Calculated properties

DFT (LDA) run on Li2CaI4 (C2/m), (010) surface, 11.4 Å film finished: computed smallest direct gap = 3.034 eV
DFT-HSE06 run on MgSO4 (I-4) finished: computed band gap = 7.42 eV
DFT-HSE06 run on YAuCuIn (F-43m), (110) face, 9.5 Å thin film finished: work function = 3.90 eV
DFT-PBEsol run on Rb4K4Ag4As3P (Cm) finished: energy of mixing from RbKAgP and RbKAgAs in the P21/m structure = 0.575 meV/atom
DFT-PBEsol run on WCr2 (P63/mmc), (10-10) face, 4.1 Å thin film finished: work function = 4.66 eV
DFT-r2SCAN run on Ta4Al3 (P6/mmm), neutral Ta_Al center, 28-atom simulation cell, Al-rich chemical potentials finished: formation energy = 1.20 eV
DFT-HSE06 run on Zn4S3Te (R3m), (11-20) face, 7.8 Å thin film finished: computed band gap = 2.82 eV
DFT-HSE06 run on Ir7In (Fm-3m), neutral Ir-on-In antisite, 32-atom cell, In-rich (remark: doubtful: it includes the strain energy of another functional's geometry) finished: formation energy = 0.25 eV